r2SCAN with semicore states run on a-InGaZnO (In:Ga:Zn = 2:1:1), O atom (bonded to 1 In, 1 Ga and 2 Zn at 1.85 to 2.18 Å), defect-free, melt-quenched sample 8 (remark: such values missed their lab check; a learned potential made the glass; the sign means little, as η is near 1) finished: ¹⁷O quadrupole coupling constant (C_Q) = 3.88 MHz
HSE06 run on bixbyite indium(III) oxide in Ia3̄, cubic, substitutional Os on the In site, charge +3, spin 1, on the In site with 6 O at a mean 2.19 Å, about C2 symmetry, nucleus: O with 1 Os at 1.87 Å and 3 In at 2.34 to 2.43 Å, 1.87 Å from the atom with the most spin, mean of 2 alike finished: ¹⁷O A-tensor eigenvalue of smallest magnitude = 5.44 MHz, intermediate-magnitude principal value of the ¹⁷O hyperfine tensor = -9.94 MHz, oxygen-17 hyperfine interaction tensor eigenvalue farthest from zero = -16.0 MHz, core spin-polarisation contribution to A_iso(¹⁷O) = 8.72 MHz